compound & symmetry & system & theory & remark & result \\
\hline
VN (vanadium nitride) & P-6m2 & dissolved Cd, rich limits set by the pure elements or spontaneous vacancies, ignoring other compounds & DFT-r2SCAN & this method missed its lab check; a structure wasn't relaxed in its final electronic state; this route is in doubt & equilibrium activation energy for diffusion by the V vacancy mechanism, relative to its most stable site (V-rich limit) 6.49 eV; equilibrium Ea for N-vacancy-assisted diffusion from the ground-state site, V-rich 7.18 eV; equilibrium Ea for V-vacancy-assisted diffusion from the ground-state site, N-rich 3.78 eV; equilibrium activation energy Q for diffusion via N vacancies in the N-rich limit, measured from its lowest-energy site 15.31 eV \\
V2N (vanadium nitride) & P-31m & dissolved Sn, rich limits set by the pure elements or spontaneous vacancies, ignoring other compounds & PBEsol on r²SCAN geometries & the same calculation in r2SCAN missed its lab check; this route is in doubt & equilibrium activation energy for diffusion by the V vacancy mechanism, relative to its most stable site (V-rich limit) 5.29 eV; equilibrium Ea for V-vacancy-assisted diffusion from the ground-state site, N-rich 3.61 eV \\